When tetragonal AlB2N2P (I-4m2) is calculated with RPA@r²SCAN, the E_form is -0.69 eV atom⁻¹.
When tetragonal Al5Ir4Rh (P4/mmm) is calculated with r2SCAN, the E_form is -1.07 eV atom⁻¹.
We ran BLYP on tetragonal Al2ScInSb4 (I-4) (remark: doubtful: it includes the strain energy of another functional's geometry) and found that its E_form is -0.37 eV atom⁻¹.
When orthorhombic MoW2TaN4 (Pmm2) is calculated with SCAN, the E_form is -0.49 eV atom⁻¹.
We ran HSE06 on triclinic GaHg2CuSeS3 (P1) (remark: doubtful: it includes the strain energy of another functional's geometry) and found that its E_form is -0.46 eV atom⁻¹.
When Mo2CuAl (P4/mmm) is calculated with HSE06, the E_form is 0.02 eV atom⁻¹.
We ran PBEsol on tetragonal TaTiGe (I4/mmm) and found that its E_form is -0.52 eV atom⁻¹.
When triclinic AlInCu2S2Se2 (P1) is calculated with rev-vdW-DF2, the E_form is -0.63 eV atom⁻¹.